Zr2GeSiO8 (space group I-4), neutral Zr vacancy (site 1 of 2), 24-atom cell, from the pure elements by DFT (PBE) => formation energy 16.48 eV
BiSb<sub>3</sub>Se<sub>2</sub>Te<sub>4</sub> (space group Cm), two-dimensional (2D) nanosheet, layer count 2 by DFT-LDA => ionization energy 5.09 eV
Au2BrCl (space group I41md) by SevenNet-0 (machine-learned potential) => formation energy -0.25 eV/atom
pyrite-type copper diselenide(001) surface, film thickness 12.1 Å by DFT (PBEsol) => density of states within about 0.2 eV of the Fermi level 0.570 states/eV per atom
Mg<sub>4</sub>SnSiGe<sub>2</sub>O<sub>12</sub> (space group P1) by DFT (PBEsol) => formation energy -2.20 eV/atom
alpha-germanium(II) telluride by DFT (PBEsol) (remark: doubtful) => calculated widest gap near the Fermi level 0.429 eV, calculated gap between filled and empty levels 0.429 eV; vs observed: optical gap = 0.8 eV (crystalline, approximate absorption edge, probably Burstein-shifted above the true gap)
Fe2CuNi (space group P4/mmm), (110) surface, 3.6 Å film by EAM (force field) => surface energy 1.62 J/m2
FeOF (iron(III) oxyfluoride) (space group Pmn2<sub>1</sub>), neutral vacant iron site (Va<sub>Fe</sub>), 24-atom supercell, referenced to the pure elements by DFT (PBEsol) => formation energy 4.44 eV
Ti<sub>2</sub>SiGeO<sub>8</sub> (space group Immm), tantalum-on-titanium substitution (Ta<sub>Ti</sub>), 1 out of 6 by LAK (remark: doubtful) => net spin moment of the cell 0.969 μB
YCo3Ni2 (space group Cmmm) by DFT (PBEsol) => density of states within about 0.4 eV of the Fermi level 1.315 states/eV per atom, spin polarisation near the Fermi level -66.36 %, largest spin moment on one atom 1.557 μB
InGaPAs (space group R3m), neutral gallium self-interstitial (Ga<sub>i</sub>), +1.5% biaxial epitaxial strain on (0001) (ordered-phase indexing), 28-atom simulation cell, elemental phases as reference by MS2 (remark: doubtful: it includes the strain energy of another functional's geometry) => formation energy 2.75 eV
TaNbCN (space group Cm) by MACE-MPA-0 (machine-learned potential) => volume 11.3 Å³/atom